First-principles data

Q: What does PET-MAD, on structures that it relaxed and DFT didn't give for a (0001) slab of Ti$_{3}$Nb$_{2}$N$_{6}$ (P$\bar{3}$m1, trigonal) (remark: on (0001), with the saddle 0.72 eV below the gas)?
A: The activation energy for dissociative chemisorption of H$_{2}$O(g) (ML potential energies and geometries) is 0.00 eV.

Q: What does PET-MAD, on structures that it relaxed and DFT didn't give for the (021) surface of Ti7SnO16 (P21/m) (remark: on (021), with the saddle 0.41 eV below the gas)?
A: The activation energy for dissociative chemisorption of H$_{2}$O(g) (ML potential energies and geometries) is 0.00 eV.

Task: estimate the PET-MAD, on structures that it relaxed and DFT didn't result for a (0001) slab of Rh$_{2}$Ir$_{2}$Cu (P$\bar{3}$m1, trigonal) (remark: on the Ir side of (0001), next to Ir).
Answer: activation energy for dissociative chemisorption of H$_{2}$O(g) (ML potential energies and geometries) 0.33 eV, activation energy for H$_{2}$O* dissociation (ML potential energies and geometries) 0.76 eV, energy of the H$_{2}$O dissociation transition state, optimised and evaluated with a machine-learned interatomic potential 0.33 eV and dissociative adsorption energy of H$_{2}$O with fragments on neighboring sites, relaxed and evaluated with a machine-learned potential -0.12 eV

Q: What does PET-MAD, on structures that it relaxed and DFT didn't give for the (100) surface of Sc6Rh8Pb3 (P4/mmm) (remark: on the Sc7Rh8Pb2 side of (100), with the saddle 0.84 eV below the gas)?
A: The activation energy for dissociative chemisorption of H$_{2}$O(g) (ML potential energies and geometries) is 0.00 eV.

Task: estimate the PET-MAD, on structures that it relaxed and DFT didn't result for a (001) slab of Ni$_{3}$Be$_{2}$ (I4/mmm, tetragonal) (remark: on the second side of (001), nearest to Ni).
Answer: activation energy for dissociative chemisorption of H$_{2}$O(g) (ML potential energies and geometries) 0.01 eV, activation energy for H$_{2}$O* dissociation (ML potential energies and geometries) 0.64 eV, energy of the H$_{2}$O dissociation transition state, optimised and evaluated with a machine-learned interatomic potential 0.01 eV and dissociative adsorption energy of H$_{2}$O with fragments on neighboring sites, relaxed and evaluated with a machine-learned potential -1.23 eV

Q: What does PET-MAD, on structures that it relaxed and DFT didn't give for the (001) surface of Sc3SiB6 (Pmma) (remark: on (001), nearest to Si)?
A: The activation energy for dissociative chemisorption of H$_{2}$O(g) (ML potential energies and geometries) is 0.28 eV, the activation energy for H$_{2}$O* dissociation (ML potential energies and geometries) is 0.82 eV and the energy of the H$_{2}$O dissociation transition state, optimised and evaluated with a machine-learned interatomic potential is 0.28 eV.

Q: What does PET-MAD, on structures that it relaxed and DFT didn't give for a (011) slab of Ni$_{25}$RhPt$_{5}$AuGe$_{30}$BAs (Pm, monoclinic) (remark: on the Ge6BAs side of (011), O next to B, H to Pt)?
A: The activation energy for dissociative chemisorption of H$_{2}$O(g) (ML potential energies and geometries) is 0.03 eV, the activation energy for H$_{2}$O* dissociation (ML potential energies and geometries) is 0.37 eV and the energy of the H$_{2}$O dissociation transition state, optimised and evaluated with a machine-learned interatomic potential is 0.03 eV.

Task: estimate the PET-MAD, on structures that it relaxed and DFT didn't result for a (111) slab of Pa$_{2}$CuAu$_{3}$ (Fmmm, orthorhombic) (remark: on the Au side of (111), with the saddle 0.95 eV below the gas).
Answer: activation energy for dissociative chemisorption of H$_{2}$O(g) (ML potential energies and geometries) 0.00 eV